DFT results

Calculations on rhombohedral Sn₃S₅Se (R3) with rVV10 yield a volume of 24 Å³/atom. Calculations on cubic lead(II) titanate (PbTiO₃) (Pm-3m) (same cell size and shape as PbWO₃) with HSE yield a calculated smallest direct gap of 2.797 eV. With r2SCANh, we obtain for Hg2Mg2Se3Te (P-4m2) a calculated smallest direct gap of 1.085 eV. Calculations on rhombohedral ordered W₀.₅Mo₀.₅O₃ (R3m) with N12 yield a mean electron mass of 0.90 m_e. With r2SCAN+D3(BJ), we obtain for rhombohedral AlSiS (R-3m) (under 2 GPa pressure) a lowest optical phonon at the zone centre (negative if imaginary) of 82.30 cm⁻¹, a mean lattice thermal conductivity at 300 K of 29.17 W/(m K), a lattice thermal conductivity across the c axis at 300 K of 40.01 W/(m K), a lattice thermal conductivity along the c axis at 300 K of 7.474 W/(m K) and a mean lattice thermal conductivity at 300 K with a single isotope of each element of 29.82 W/(m K). Calculations on HfTh2O3I6 (Cm) with DFT-LDA yield a calculated band gap of 1.0 eV. With GGA-PBEsol, we obtain for CsAg2RhCl6 (R-3) (remark: without LO-TO splitting) a top optical phonon of 323 cm-1. With r²SCAN, we obtain for trigonal GaBP₂ (P3m1) (ε_[1-100] = +2%, uniaxial) an energy relative to the unstrained cell of 3.916 meV/atom and a uniaxial stress, positive in tension of 3.990 GPa. With r2SCAN+SOC, we obtain for LaIrZn (P-6m2) a volume of 22 Å³/atom. Calculations on orthorhombic Mo₂CuGa (Pmmm) with HSE yield an energy of formation of 0.1 eV/atom. With r2SCAN+D4, we obtain for γ-indium(II) selenide (R3m) (under biaxial strain of -2% in the (0001) plane) a volume of 29 Å³/atom. With mTASK, we obtain for tetragonal Al₃PAs₂ (I-4m2) (under biaxial strain of -0.8% in the (110) plane) a calculated smallest direct gap of 3.042 eV. With r²SCAN, we obtain for cubic HfNb₃ (Fm-3m) a density of 10.04 g/cm³, a mean distance to the nearest neighbour of 2.906 Å, a lattice constant a of 6.712 Å and a mean distance from the Hf site to its 8 nearest neighbours of 2.906 Å. With optB86b-vdW, we obtain for Ge3SnTe4 (R-3m) (remark: doubtful: it includes the strain energy of another functional's geometry) an energy of formation of -0.2 eV/atom. Calculations on MnFeCo2Ni6 (Pm) with GGA-PBEsol yield an energy of formation of 0.0 eV/atom. Calculations on RbAgTl2BrCl3 (Pm) with r²SCAN yield a calculated smallest direct gap of 2.939 eV.